CaCoSi2O6 (space group No. 15) / r²SCAN+U / vib. free energy (50 K) 86 meV atom⁻¹ / vib. free energy (100 K) 85 meV atom⁻¹ / vib. free energy (200 K) 78 meV atom⁻¹ / vib. free energy (298 K) 65 meV atom⁻¹ / vib. free energy (600 K) -6 meV atom⁻¹ / vib. free energy (1000 K) -154 meV atom⁻¹